Calculated properties

crystal & symmetry & theory & remark & result & experiment \\
\hline
Ba3Mg2CdO6 & C2 & HSE & - & crystallographic density Dx 5.229 g/cm^3; ⟨dNN⟩ 2.136 Å; a 10.49 Å; lattice parameter b 5.874 Å; c-axis length 6.897 Å; angle between the a and c axes of the conventional cell 91.52 deg & - \\
Y2S2Te & P-3m1 & r²SCAN & - & crystallographic density Dx 4.607 g/cm^3; ⟨dNN⟩ 2.813 Å; a 4.479 Å; c-axis length 7.668 Å; ⟨d⟩ from the Y site to its 4 NNs 2.719 Å & - \\
CaRhP & I41md & r²SCAN & - & crystallographic density Dx 5.055 g/cm^3; ⟨dNN⟩ 2.518 Å; a 4.146 Å; c-axis length 13.30 Å; ⟨d⟩ from the Rh site to its 3 NNs 2.307 Å & - \\
W3VC4 & Cmm2 & r²SCAN & - & crystallographic density Dx 13.33 g/cm^3; ⟨dNN⟩ 2.174 Å; a 5.592 Å; lattice parameter b 5.779 Å; c-axis length 5.016 Å; ⟨d⟩ from the V site to its 6 NNs 2.172 Å & - \\
Rb4MgP2 & R-3m & r²SCAN & - & crystallographic density Dx 2.466 g/cm^3; ⟨dNN⟩ 3.004 Å; a 6.006 Å; c-axis length 27.69 Å; ⟨d⟩ from the Mg site to its 2 NNs 2.379 Å & - \\
Y2Hf2Ru3Ir & I4mm & r²SCAN & - & crystallographic density Dx 11.72 g/cm^3; ⟨dNN⟩ 2.828 Å; a 4.657 Å; c-axis length 13.47 Å; average distance d_avg from Ir to the 13 nearest atoms 3.025 Å; average distance d_avg from Ru to the 13 nearest atoms 3.018 Å & - \\
Ga5P4As & Imm2 & r²SCAN & - & crystallographic density Dx 4.387 g/cm^3; ⟨dNN⟩ 2.367 Å; a 3.886 Å; lattice parameter b 19.42 Å; c-axis length 5.490 Å; ⟨d⟩ from the Ga site to its 4 NNs 2.379 Å & - \\
Nb2S5 & C2/c & r²SCAN & - & crystallographic density Dx 3.990 g/cm^3; ⟨dNN⟩ 2.299 Å; a 14.54 Å; lattice parameter b 5.871 Å; c-axis length 7.032 Å; angle between the a and c axes of the conventional cell 106.3 deg & - \\
Ta2Co3Cu & R-3m & GGA-PBEsol & - & crystallographic density Dx 13.40 g/cm^3; ⟨dNN⟩ 2.474 Å; a 4.764 Å; c-axis length 11.39 Å; ⟨d⟩ from the Ta site to its 16 NNs 2.802 Å & - \\
Rb2KInIBr3 & Pm & HSE & - & crystallographic density Dx 3.420 g/cm^3; ⟨dNN⟩ 3.395 Å; a 8.509 Å; lattice parameter b 4.905 Å; c-axis length 8.530 Å; angle between the a and c axes of the conventional cell 109.4 deg & - \\
BeMg2ZnSeTe3 & Amm2 & r²SCAN & - & crystallographic density Dx 4.364 g/cm^3; ⟨dNN⟩ 2.509 Å; a 4.233 Å; lattice parameter b 8.524 Å; c-axis length 12.33 Å; ⟨d⟩ from the Be site to its 4 NNs 2.489 Å & - \\
Hg7S5Se2 & R3m & GGA-PBEsol & - & crystallographic density Dx 7.763 g/cm^3; ⟨dNN⟩ 2.564 Å; a 4.204 Å; c-axis length 72.23 Å; ⟨d⟩ from the Hg site to its 4 NNs 2.577 Å & - \\
ZrTiNb4Mo6 & C2/m & r²SCAN & - & crystallographic density Dx 8.960 g/cm^3; ⟨dNN⟩ 2.775 Å; a 9.099 Å; lattice parameter b 6.442 Å; c-axis length 7.238 Å; angle between the a and c axes of the conventional cell 108.4 deg & - \\
Sr2Ni3P4 & P-4m2 & r²SCAN & - & crystallographic density Dx 5.267 g/cm^3; ⟨dNN⟩ 2.457 Å; a 4.022 Å; c-axis length 9.263 Å; ⟨d⟩ from the Sr site to its 15 NNs 3.104 Å & - \\
SrO2 & Pna21 & HSE & - & crystallographic density Dx 4.456 g/cm^3; ⟨dNN⟩ 1.826 Å; a 7.485 Å; lattice parameter b 3.803 Å; c-axis length 6.265 Å; ⟨d⟩ from the Sr site to its 8 NNs 2.563 Å & SrO2 (tetragonal, I4/mmm): density = 4.7 g/cm³ \\
Y3Au2Zn & P4/mmm & GGA-PBEsol & - & crystallographic density Dx 9.069 g/cm^3; ⟨dNN⟩ 3.054 Å; a 3.541 Å; c-axis length 10.60 Å; ⟨d⟩ from the Zn site to its 8 NNs 3.052 Å & - \\
Sn3Si2 & I41/amd & r²SCAN & - & crystallographic density Dx 4.795 g/cm^3; ⟨dNN⟩ 2.593 Å; a 4.303 Å; c-axis length 30.85 Å; ⟨d⟩ from the Sn site to its 4 NNs 2.721 Å & - \\
CTe2 & Pa-3 & HSE06+D3 & - & crystallographic density Dx 3.725 g/cm^3; ⟨dNN⟩ 1.896 Å; a 7.810 Å; mean first-shell distance at the Te site 1.896 Å & - \\
In2AlNP2 & I-4m2 & r²SCAN & - & crystallographic density Dx 4.537 g/cm^3; ⟨dNN⟩ 2.296 Å; a 3.864 Å; c-axis length 16.30 Å; ⟨d⟩ from the P site to its 4 NNs 2.433 Å & - \\
GaP & P42/mnm & r²SCAN & - & crystallographic density Dx 3.913 g/cm^3; ⟨dNN⟩ 2.342 Å; a 6.654 Å; c-axis length 3.860 Å; ⟨d⟩ from the P site to its 4 NNs 2.366 Å & GaP (cubic, F-43m): density = 4.138 g/cm³ (300 K) \\
B4AsP3 & Cm & r²SCAN & - & crystallographic density Dx 3.611 g/cm^3; ⟨dNN⟩ 1.969 Å; a 12.10 Å; lattice parameter b 3.232 Å; c-axis length 5.600 Å; angle between the a and c axes of the conventional cell 117.5 deg & - \\
magnesium tin nitride (MgSnN2) & I-42d & r²SCAN & - & crystallographic density Dx 5.094 g/cm^3; ⟨dNN⟩ 2.080 Å; a 4.828 Å; c-axis length 9.569 Å; ⟨d⟩ from the N site to its 4 NNs 2.084 Å & - \\
scandium monoselenide (ScSe) & P6_3/mmc & r²SCAN & - & crystallographic density Dx 4.963 g/cm^3; ⟨dNN⟩ 2.749 Å; a 3.810 Å; c-axis length 6.598 Å; ⟨d⟩ from the Se site to its 6 NNs 2.749 Å & - \\
Ni4W & I4/m & r²SCAN & - & crystallographic density Dx 12.24 g/cm^3; ⟨dNN⟩ 2.509 Å; a 5.684 Å; c-axis length 3.515 Å; ⟨d⟩ from the Ni site to its 14 NNs 2.664 Å & a = 5.73 Å (tI10) \\
Lu3ScB8 & P6/mmm & r²SCAN & - & crystallographic density Dx 8.366 g/cm^3; ⟨dNN⟩ 2.094 Å; a 6.419 Å; c-axis length 3.651 Å; average distance d_avg from Sc to the 12 nearest atoms 2.585 Å; average distance d_avg from Lu to the 12 nearest atoms 2.606 Å & - \\
Mg3Mn2HgTe6 & P3m1 & HSE & not the ground state & crystallographic density Dx 4.713 g/cm^3; ⟨dNN⟩ 2.791 Å; a 4.579 Å; c-axis length 22.30 Å; ⟨d⟩ from the Te site to its 4 NNs 2.799 Å & - \\
LaIn3 & I4/mmm & r²SCAN & - & crystallographic density Dx 7.227 g/cm^3; ⟨dNN⟩ 3.311 Å; a 4.683 Å; c-axis length 10.13 Å; ⟨d⟩ from the La site to its 12 NNs 3.403 Å & - \\
Rh8PdPt & P4/m & r²SCAN & - & crystallographic density Dx 13.35 g/cm^3; ⟨dNN⟩ 2.674 Å; a 6.044 Å; c-axis length 3.829 Å; ⟨d⟩ from the Rh site to its 12 NNs 2.703 Å & - \\
NaLiAl2Se4 & I-4 & r²SCAN & - & crystallographic density Dx 3.325 g/cm^3; ⟨dNN⟩ 2.475 Å; a 6.249 Å; c-axis length 10.22 Å; ⟨d⟩ from the Al site to its 4 NNs 2.393 Å & - \\
Ti2Mo2C3 & C2/m & r²SCAN & - & crystallographic density Dx 6.785 g/cm^3; ⟨dNN⟩ 2.095 Å; a 10.07 Å; lattice parameter b 3.046 Å; c-axis length 5.272 Å; angle between the a and c axes of the conventional cell 101.5 deg & - \\
ScMg3AlO6 & R3m & r²SCAN & - & crystallographic density Dx 3.263 g/cm^3; ⟨dNN⟩ 1.939 Å; a 3.248 Å; c-axis length 40.24 Å; ⟨d⟩ from the Mg site to its 4 NNs 1.964 Å & - \\
Ca2RhSi & Amm2 & r²SCAN & - & crystallographic density Dx 3.628 g/cm^3; ⟨dNN⟩ 2.663 Å; a 4.134 Å; lattice parameter b 4.553 Å; c-axis length 10.27 Å; ⟨d⟩ from the Rh site to its 2 NNs 2.304 Å & - \\